Q: What does r2SCAN+U shifted to the HSE06 gap give for SrLaFeRuO6 in Pc?
A: The principal index of refraction at λ = 589 nm with vibration direction 22° from c is 0.76, the n(589 nm) at 13° from the a axis is 2.35 and the n_b(589 nm) is 3.14.

Q: What does r2SCAN shifted to the HSE06 gap+SOC give for CdSbAt in P21/m?
A: The principal index of refraction at λ = 589 nm with vibration direction 30° from c is 3.28, the n_b(589 nm) is 3.28 and the n(589 nm) at 14° from the a axis is 3.44.

Q: What does r2SCAN+rVV10 shifted to the HSE06 gap give for C14H32N6 in P-1?
A: The n(589 nm) at 45° from the a axis is 1.65, the principal index of refraction at λ = 589 nm with vibration direction 42° from c is 1.66 and the 589 nm refractive index along an indicatrix axis inclined at 13° to b is 1.68.

Task: estimate the r2SCAN shifted to the HSE06 gap+SOC result for BiZnO2Cl in P21/m.
Answer: n(589 nm) at 22° from the a axis 2.08, n_b(589 nm) 2.15 and principal index of refraction at λ = 589 nm with vibration direction 21° from c 2.15

Task: estimate the r2SCAN shifted to the HSE06 gap result for BaNd2Ti3O10 in Cmcm.
Answer: refractive index for 589 nm light polarised parallel to the a-axis 2.19, n_b(589 nm) 2.22 and refractive index n_c at 589 nm 2.21

Q: What does r2SCAN shifted to the HSE06 gap give for SrAl2As2 in P2/m?
A: The n_b(589 nm) is 3.57, the principal index of refraction at λ = 589 nm with vibration direction 27° from c is 3.63 and the n(589 nm) at 20° from the a axis is 3.79.

Task: estimate the r2SCAN+rVV10 shifted to the HSE06 gap result for C6H14N8NiO2 in P21/c.
Answer: principal index of refraction at λ = 589 nm with vibration direction 29° from c 1.57, n_b(589 nm) 1.96 and n(589 nm) at 36° from the a axis 2.17

Task: estimate the r2SCAN+rVV10 shifted to the HSE06 gap result for K2HgGeSe4 in I-42m.
Answer: refractive index for 589 nm light polarised normal to the c axis 2.53 and refractive index n_c at 589 nm 2.87

Task: estimate the r2SCAN shifted to the HSE06 gap result for SrGeSeO6 in P-31c.
Answer: refractive index for 589 nm light polarised normal to the c axis 1.84 and refractive index n_c at 589 nm 1.80

Q: What does r2SCAN+rVV10 shifted to the HSE06 gap give for C5H5AgO4 in C2/c?
A: The n(589 nm) at 51° from the a axis is 1.62, the principal index of refraction at λ = 589 nm with vibration direction 36° from c is 1.73 and the n_b(589 nm) is 1.75.

Q: What does r2SCAN shifted to the HSE06 gap give for BaCeO3 (barium cerate) in Pnma?
A: The refractive index for 589 nm light polarised parallel to the a-axis is 2.11, the n_b(589 nm) is 2.11 and the refractive index n_c at 589 nm is 2.13.

Q: What does r2SCAN+rVV10 shifted to the HSE06 gap give for C22H42N4NiO6 in P-1?
A: The n(589 nm) at 7° from the a axis is 1.59, the principal index of refraction at λ = 589 nm with vibration direction 58° from c is 1.62 and the principal index of refraction at λ = 589 nm with vibration direction 35° from c is 1.64.

Task: estimate the r2SCAN shifted to the HSE06 gap+SOC result for Ba2PbWO6 in C2/m.
Answer: n_b(589 nm) 2.41, n(589 nm) at 27° from the a axis 2.41 and principal index of refraction at λ = 589 nm with vibration direction 62° from c 2.43

Q: What does r2SCAN+rVV10 shifted to the HSE06 gap give for Tl2CeYS4 in P2/m?
A: The refractive index for 589 nm light polarised parallel to the a-axis is 2.48, the n_b(589 nm) is 2.48 and the RI (λ = 589 nm, ⊥ ab plane) is 2.51.

Task: estimate the r2SCAN+rVV10 shifted to the HSE06 gap result for Pr3CBr5 in P-1.
Answer: 589 nm refractive index along an indicatrix axis inclined at 3° to b 1.74, refractive index along a* (λ = 589 nm) 2.75 and principal index of refraction at λ = 589 nm with vibration direction 22° from c 3.51

Q: What does r2SCAN+rVV10 shifted to the HSE06 gap give for Tl2ScInBr6 in R-3?
A: The refractive index for 589 nm light polarised normal to the c axis is 2.28 and the refractive index n_c at 589 nm is 2.21.

Q: What does r2SCAN+rVV10 shifted to the HSE06 gap give for KSnH in P21/m?
A: The n(589 nm) at 5° from the a axis is 2.46, the refractive index n for 589 nm light polarised almost normal to the a–b plane is 3.08 and the n_b(589 nm) is 4.49.

Q: What does r2SCAN+U shifted to the HSE06 gap give for MoSi2O6 in C2/c?
A: The n_b(589 nm) is 1.92, the n(589 nm) at 24° from the a axis is 1.96 and the principal index of refraction at λ = 589 nm with vibration direction 44° from c is 2.03.

Task: estimate the r2SCAN+rVV10 shifted to the HSE06 gap result for C16H14N2S3 in P-1.
Answer: n(589 nm) at 43° from the a axis 1.81, principal index of refraction at λ = 589 nm with vibration direction 35° from c 1.91 and 589 nm refractive index along an indicatrix axis inclined at 32° to b 2.04

Task: estimate the r2SCAN+rVV10 shifted to the HSE06 gap result for TlCaBrCl2 in Cmcm.
Answer: refractive index for 589 nm light polarised parallel to the a-axis 1.97, n_b(589 nm) 2.00 and refractive index n_c at 589 nm 1.95

Q: What does r2SCAN+rVV10 shifted to the HSE06 gap give for RbSbS3 in P21?
A: The n_b(589 nm) is 2.41, the principal index of refraction at λ = 589 nm with vibration direction 24° from c is 2.52 and the n(589 nm) at 32° from the a axis is 2.73.

Q: What does r2SCAN shifted to the HSE06 gap give for Ba3Np2PuO9 in C2/m?
A: The n_b(589 nm) is 2.05, the principal index of refraction at λ = 589 nm with vibration direction 27° from c is 2.07 and the n(589 nm) at 27° from the a axis is 2.13.

Q: What does r2SCAN+rVV10 shifted to the HSE06 gap give for P3N3Br3F3 in Cmc21?
A: The refractive index for 589 nm light polarised parallel to the a-axis is 1.74, the n_b(589 nm) is 1.73 and the refractive index n_c at 589 nm is 1.72.

Task: estimate the r2SCAN shifted to the HSE06 gap result for Ag2UW2O10 in Pnma.
Answer: refractive index for 589 nm light polarised parallel to the a-axis 2.37, n_b(589 nm) 2.35 and refractive index n_c at 589 nm 2.34

Q: What does r2SCAN+rVV10 shifted to the HSE06 gap give for Tl3Ca2USe6 in C2/m?
A: The 589 nm refractive index along an indicatrix axis inclined at 19° to b is 3.19, the n(589 nm) at 22° from the a axis is 3.24 and the principal index of refraction at λ = 589 nm with vibration direction 29° from c is 3.42.

Q: What does r2SCAN+rVV10 shifted to the HSE06 gap give for Ag2TcBr6 in R-3?
A: The refractive index for 589 nm light polarised normal to the c axis is 3.10 and the refractive index n_c at 589 nm is 2.72.

Task: estimate the r2SCAN shifted to the HSE06 gap+SOC result for PbMg(SO4)2 in C2/m.
Answer: n(589 nm) at 3° from the a axis 1.73, n_b(589 nm) 1.73 and refractive index n for 589 nm light polarised almost normal to the a–b plane 1.76

Q: What does r2SCAN+U shifted to the HSE06 gap give for YCrF7 in P21/c?
A: The n_b(589 nm) is 1.58, the principal index of refraction at λ = 589 nm with vibration direction 14° from c is 1.62 and the n(589 nm) at 41° from the a axis is 1.68.

Task: estimate the r2SCAN+U shifted to the HSE06 gap result for SrFe3O(PO4)3 in P21/m.
Answer: principal index of refraction at λ = 589 nm with vibration direction 19° from c 1.84, n(589 nm) at 29° from the a axis 1.87 and n_b(589 nm) 1.88

Task: estimate the r2SCAN shifted to the HSE06 gap result for double perovskite Ca2ScOsO6.
Answer: n(589 nm) at 14° from the a axis 2.32, n_b(589 nm) 2.35 and principal index of refraction at λ = 589 nm with vibration direction 21° from c 2.43

Q: What does r2SCAN+U shifted to the HSE06 gap give for Y2MgMnO6 in C2/m?
A: The n_b(589 nm) is 2.17, the index of refraction at 589 nm approximately perpendicular to the bc-plane is 2.19 and the principal index of refraction at λ = 589 nm with vibration direction 8° from c is 2.21.

Q: What does r2SCAN+rVV10 shifted to the HSE06 gap give for P4O6 in P21/m?
A: The principal index of refraction at λ = 589 nm with vibration direction 7° from c is 1.78, the n_b(589 nm) is 1.79 and the index of refraction at 589 nm approximately perpendicular to the bc-plane is 1.93.